First-principles data

## a-Si3N4 slab terminated by NH2 (4.3 nm⁻²) and NH (4.3 nm⁻²), reaction Mo(CO)6 → MoC6O6(NH2)* (in which the surface's Si-N bond parts, with what it took from the surface in brackets) at a full inhibitor layer of acetylacetone (enol) (bound by Hacac + NH2* → C5H7O2* + NH3; 3.4 per nm²), less one molecule per cell,, supercell area of 1.16 nm²
r²SCAN+rVV10 results
remark: not checked against measurements; an unconfirmed saddle; its edge-sharing tetrahedra may be unusually reactive; one patch of a glass that a learned potential made; the slab has a lower form
transition-state energy (relative to the separated reactants): 1.00 eV
activation barrier (from the adsorbed state): 1.64 eV
shift of the transition-state energy by the inhibitor (inhibited less uninhibited surface, each at its best site): 0.00 eV

## bare Au(111) surface, ordered monolayer of the carboxylic acid C19H38O2 (R-COOH → RCOO* + ½ H2, R = octadecyl), packing density 5.49 molecules/nm², 2 per supercell
r²SCAN+rVV10 on rev-vdW-DF2 geometries results
remark: not checked against measurements; without the herringbone reconstruction
reaction energy per molecule (from the uncoated surface and the gas, negative if favourable): -1.41 eV
work function of the uncoated surface: 5.28 eV

## rhombohedral YOF (space group R-3m), Sn on Y's site, with the pure elements as reservoirs
r²SCAN with HSE06 band edges results
remark: not checked against measurements
formation energy with Fermi level in mid gap: 6.91 eV
most stable charge with Fermi level in mid gap: 1 e

## low-cristobalite SiO2(101) with 4.9 single silanol groups per square nanometre, reaction Hf-O-H* + AlMe3 → Hf-O-AlMe2* + CH4 (next cycle's ligand exchange; following O-H* + HfCl4 → O-HfCl3* + HCl and then O-HfCl3* + H2O → O-HfCl2(OH)* + HCl and then O-HfCl2(OH)* + H2O → O-HfCl(OH)2* + HCl and then O-HfCl(OH)2* + H2O → O-Hf(OH)3* + HCl; the grafted Hf is bonded to one O and one OH of the surface), surface supercell of 1.63 nm²
rev-vdW-DF2//r²SCAN+rVV10 results
remark: not checked against measurements
adsorption energy before reaction (negative if bound): -1.34 eV
reaction energy (from the separated reactants to the separated products): -2.08 eV
reaction energy (from the separated reactants to the separated products, at the best site found): -2.35 eV
reaction energy (from the separated reactants to the adsorbed products, before desorption): -2.17 eV
desorption energy of the gaseous product: 0.09 eV

## diamond-cubic Ge (space group Fd-3m), Ru on Ge's site, net spin 0 μB at charge 0 and 1 μB at charge -1
DD-r²SCAN results
remark: one charge would lose its carrier to a band; such barriers missed their lab check, and real ones can be far lower
classical capture barrier from the configuration-coordinate curves (electron capture at charge 0): 0.02 eV

## breakup of free CH2Cl2⁻ (a cluster of weakly interacting fragments) into the CH2Cl⁻ anion and neutral Cl
ωB97M-V//ωB97X-D3(BJ) results
remark: not checked against measurements
dissociation energy at 0 K: 3.29 eV

## gas-phase reaction IrCl(CO)2 + H2 → IrH(CO)2 + HCl
ωB97M-V//PBE0-D3(BJ) results
remark: not checked against measurements; the saddle lies below the separated products; oxidative addition wasn't searched
activation enthalpy at 298 K (one step, from separated reactants): 33.1 kJ/mol
Gibbs energy of activation at 298 K and 1 bar (one step, from separated reactants): 65 kJ/mol
Gibbs energy of activation at 500 K and 1 bar (one step, from separated reactants): 87 kJ/mol
Gibbs energy of activation at 700 K and 1 bar (one step, from separated reactants): 110 kJ/mol

## decomposition of surface-bound SiClOH to OH* and SiCl* on Ru/Si-terminated CsCl-type RuSi (110)
rev-vdW-DF2 results
remark: not checked against measurements
reaction energy (each species adsorbed separately): 0.79 eV

## amorphous Al2O3 with 7.2 OH per nm², reaction C3H7Cl2Si* + H* → C3H8 + Cl2Si* at a full inhibitor layer of trichloro(propyl)silane (bound by Si(nPr)Cl3 + H* → SiC3H7Cl2* + HCl; 2.7 per nm²), 1.11 nm² cell
rev-vdW-DF2//r²SCAN+rVV10 results
remark: r2SCAN+rVV10 missed its lab check on layers' densities and losses; one patch of a glass that a learned potential made; the slab has a lower form
reaction energy (to the adsorbed products): 2.15 eV
reaction energy (to the separated products): 2.14 eV
desorption energy of the gaseous product: -0.02 eV

## amorphous InGaZnO4 (a-InGaZnO4), O atom (bonded to 1 Ga and 2 Zn; 2.50 Å from the defect) at an O vacancy holding two H (charge 0; as two H on metals; the missing O was bonded to 3 In and 1 Zn; nearest metals In at 1.8 Å, Zn at 2.0 Å, In at 2.2 Å, In at 2.6 Å and Ga at 3.5 Å)
HSE06 on r²SCAN geometries results
remark: such values missed their lab check; a learned potential made the glass; includes a lasting rearrangement of the glass
quadrupole coupling C_Q of ¹⁷O: 4.42 MHz

## gas-phase dissociation MoMeF5⁻ → MoMeF4⁻ + F
ωB97M-V//ωB97X-D3(BJ) results
remark: not checked against measurements
dissociation energy at 0 K: 3.96 eV

## ZrCl4 on an initially clean (110) surface of GaAs, molecular adsorption, coverage 0.74 nm⁻²
rev-vdW-DF2//r²SCAN+rVV10 results
remark: the same calculation in r2SCAN+rVV10 missed its lab check
adsorption energy (negative if bound): -0.94 eV

## GaN (wurtzite), Ca content 8.33% and Ti content 8.33% of cation sites, (0001) film, εxx = εyy = +2%, single SQS cell (Ga40Ca4Ti4N48)
DFT-PBEsol results
remark: the same calculation in HSE06 missed its lab check
calculated band gap (counting any defect levels): 1.6 eV

## noncentrosymmetric orthorhombic Pca2₁ polymorph of HfO2, film orientation (111), biaxial strain +1%, switching mode uniform, path via Pbcm with O through the cation planes
DFT-PBEsol results
remark: the same calculation in r2SCAN+rVV10 missed its lab check; real films switch at far lower fields
intrinsic coercive field from the path's steepest slope (forward): 18.4 MV/cm
intrinsic coercive field from the path's steepest slope (backward): 18.3 MV/cm

## rutile-type TiO2 with 1 substitutional Al on the Ti sublattice and 1 interstitial H per 8-formula-unit cell, (110) layer lattice-matched by strain to IrO2, lowest in energy of the arrangements tried, space group P1, parent rutile cell axes with a ≤ b, single domain under constant strain at 0 K
DFT (LDA) results
remark: the same calculation in r2SCAN+rVV10 missed its lab check; the cell is polar, so this may be a frozen ferroelectric's response; undoped rutile TiO2 comes out much too soft
permittivity between fields of ±1 MV/cm (normal to the film): 75.5
polarization induced by 1 MV/cm (normal to the film, in the stiffer sense): 6.14 μC/cm²
energy density stored at 1 MV/cm (normal to the film, in the stiffer sense): 3.02 J/cm³

## sinoite (disilicon dinitride oxide), chlorine interstitial defect, in the lowest-energy configuration along its migration path
DFT-HSE06 results
remark: not checked against measurements
relaxation volume (charge -1, Fermi level at the valence band top): 14.6 Å³
relaxation volume (charge -1, Fermi level at the conduction band bottom): 5.3 Å³